Simulation summary

| Compound | Space group | System | Method | Remark | Energy of formation [eV] |
|---|---|---|---|---|---|
| YSc | P-6m2 | neutral Sc vacancy, under -2.4% of biaxial strain in the (0001) plane, 36-atom cell, Y-rich | DFT-PBEsol | - | 1.81 |
| ordered WS$_{0.5}$Se$_{1.5}$ | P3m1, #156 | neutral W vacancy defect (next to 3 S and 3 Se), 24-atom supercell, elemental reference states | DFT (LDA) | doubtful: it includes the strain energy of another functional's geometry | 5.50 |